DFT results

an isolated pair of neutral Zr atoms, lowest electronic state found, spin-unrestricted by scalar-relativistic MP2 (remark: unlike r2SCAN's) → Nα − Nβ at R = 0.3 Å 2, Nα − Nβ at R = 1.3 Å 2, Nα − Nβ at R = 1.4 Å 2, Nα − Nβ at R = 1.5 Å 2, Nα − Nβ at R = 1.6 Å 2
isolated neutral Cu–Re atom pair, most stable electronic state found within the spin-unrestricted approach by scalar-relativistic CCSD(T) (remark: less sure, as one determinant describes the pair poorly; unlike r2SCAN's) → Nα − Nβ at R = 1.2 Å 2
isolated neutral Ga–Lu atom pair, most stable electronic state found within the spin-unrestricted approach by scalar-relativistic r²SCAN (remark: spin-contaminated, so the true ground state's may differ) → Nα − Nβ at R = 0.35 Å 2, Nα − Nβ at R = 2 Å 2, Nα − Nβ at R = 2.2 Å 2
an isolated pair of neutral Ga and Rh atoms, lowest electronic state found, spin-unrestricted by scalar-relativistic Hartree-Fock (remark: unlike r2SCAN's) → Nα − Nβ at R = 0.3 Å 2, Nα − Nβ at R = 0.5 Å 2, Nα − Nβ at R = 0.9 Å 2, Nα − Nβ at R = 1 Å 2, Nα − Nβ at R = 1.1 Å 2, Nα − Nβ at R = 1.2 Å 2
isolated neutral Be–Tl atom pair, most stable electronic state found within the spin-unrestricted approach by scalar-relativistic LDA (remark: unlike r2SCAN's) → Nα − Nβ at R = 1.8 Å 1
isolated neutral Br–Cd atom pair, most stable electronic state found within the spin-unrestricted approach by scalar-relativistic r²SCAN → Nα − Nβ at R = 1 Å 1, Nα − Nβ at R = 1.1 Å 1, Nα − Nβ at R = 1.2 Å 1, Nα − Nβ at R = 1.3 Å 1, Nα − Nβ at R = 1.4 Å 1, Nα − Nβ at R = 1.5 Å 1
isolated neutral Nb–Bi atom pair, most stable electronic state found within the spin-unrestricted approach by scalar-relativistic r²SCAN (remark: spin-contaminated, so the true ground state's may differ) → Nα − Nβ at R = 0.5 Å 2, Nα − Nβ at R = 2.4 Å 2
isolated neutral Te–I atom pair, most stable electronic state found within the spin-unrestricted approach by scalar-relativistic Hartree-Fock (remark: unlike r2SCAN's) → Nα − Nβ at R = 0.9 Å 3
an isolated pair of neutral Zn and Tl atoms, lowest electronic state found, spin-unrestricted by scalar-relativistic ωB97M-V (remark: unlike r2SCAN's) → Nα − Nβ at R = 1.4 Å 1
isolated neutral H–Te atom pair, most stable electronic state found within the spin-unrestricted approach by scalar-relativistic r²SCAN → Nα − Nβ at R = 0.05 Å 1, Nα − Nβ at R = 0.07 Å 1, Nα − Nβ at R = 0.1 Å 1, Nα − Nβ at R = 0.125 Å 1, Nα − Nβ at R = 0.15 Å 1, Nα − Nβ at R = 0.2 Å 1
an isolated pair of neutral Li and Sb atoms, lowest electronic state found, spin-unrestricted by scalar-relativistic r²SCAN → Nα − Nβ at R = 0.8 Å 0.00, Nα − Nβ at R = 0.9 Å 0.00, Nα − Nβ at R = 1 Å 0.00, Nα − Nβ at R = 1.1 Å 0.00, Nα − Nβ at R = 1.2 Å 0.00, Nα − Nβ at R = 1.3 Å 0.00
isolated neutral K–Ge atom pair, most stable electronic state found within the spin-unrestricted approach by scalar-relativistic MP2 (remark: unlike r2SCAN's) → Nα − Nβ at R = 0.3 Å 1
isolated neutral K–Re atom pair, most stable electronic state found within the spin-unrestricted approach by scalar-relativistic PBE0 (remark: unlike r2SCAN's) → Nα − Nβ at R = 1.5 Å 2, Nα − Nβ at R = 1.6 Å 2, Nα − Nβ at R = 1.8 Å 2
an isolated pair of neutral Li and Ni atoms, lowest electronic state found, spin-unrestricted by scalar-relativistic r²SCAN → Nα − Nβ at R = 0.07 Å 1, Nα − Nβ at R = 0.1 Å 1, Nα − Nβ at R = 0.125 Å 1, Nα − Nβ at R = 0.15 Å 1, Nα − Nβ at R = 0.2 Å 1, Nα − Nβ at R = 0.25 Å 1
isolated neutral Sc–La atom pair, most stable electronic state found within the spin-unrestricted approach by scalar-relativistic PBE0 (remark: unlike r2SCAN's) → Nα − Nβ at R = 1.8 Å 0.00, Nα − Nβ at R = 2.4 Å 0.00
an isolated pair of neutral Ge and Mo atoms, lowest electronic state found, spin-unrestricted by scalar-relativistic LDA (remark: unlike r2SCAN's) → Nα − Nβ at R = 1.2 Å 0.00, Nα − Nβ at R = 1.3 Å 2